First-principles data

C₁₆H₁₁BrI₂Te (P1̄) by r2SCAN+rVV10 -> energy above the convex hull 197 meV per atom, cohesive energy of the solid 4.97 eV per atom, ρ_calc 2.61 g/cm^3, energy of formation including the spin-orbit interaction 0.058 eV per atom